With DD-r2SCAN, we obtain for the V(Hf)-V(O) associate in m-HfO₂ (O site with Hf coordination number 3 and average bond distance 2.08 Å, supercell moment 0 μB for charge 0, 1 μB for charge -1, metastable atomic arrangement for charge 0) (remark: a lower electronic state was found; one charge is never the lowest (negative U); the host also self-traps holes; such values missed their lab check) a vertical hole photoionization energy of the defect in charge state 0 of 6.25 eV.

Calculations on F on O's site in α-Al2O3 in R-3c (net spin 0 μB at charge +1 and 1 μB at charge 0) with DFT-HSE06 (remark: one charge is never the lowest (negative U); such energies were too low in their lab check) yield a vertical photoionisation energy for electron release from charge state 0 of 2.60 eV and a vertical emission energy for radiative capture of a hole by the defect in charge state 0 of 5.51 eV.

Calculations on Y on Ti's site in anatase TiO2 in I41/amd (net spin 1 μB at charge 0 and 0 μB at charge -1) with DD-r2SCAN (remark: the same atoms are lower as another defect; the host also self-traps holes; such values missed their lab check) yield a vertical hole photoionization energy of the defect in charge state 0 of 2.76 eV.

With HISS, we obtain for the Sc(Hf)-V(O) associate in ordered Hf₀.₅Zr₀.₅O₂ in Pc, monoclinic (2Hf+2Zr-coordinated O site (mean 2.19 Å), net spin polarization 0 μB in the -1 charge state and 1 μB in the -2 charge state) (remark: the pair isn't bound at some charges; such values missed their lab check) a vertical photoionisation energy for electron release from charge state -2 of 1.32 eV.

Calculations on the Se(O) defect in β-Ga₂O₃ (O site surrounded by 4 Ga atoms averaging 2.01 Å away, m_tot(q = +5) = 1 μB, m_tot(q = +4) = 0 μB) with DD-r2SCAN (remark: it has rearranged away from the named sites; one charge is never the lowest (negative U); an unsure charge correction; the host also self-traps holes; such values missed their lab check) yield a vertical hole photoionization energy of the defect in charge state +5 of 2.75 eV.

Calculations on the Sn(Y) defect in cubic Y₂O₃ in Ia3̄, cubic (Y site surrounded by 6 O atoms averaging 2.28 Å away, m_tot(q = -1) = 0 μB, m_tot(q = -2) = 1 μB) with DD-r2SCAN (remark: one charge is never the lowest (negative U); such values missed their lab check) yield a vertical photoionisation energy for electron release from charge state -2 of 2.31 eV.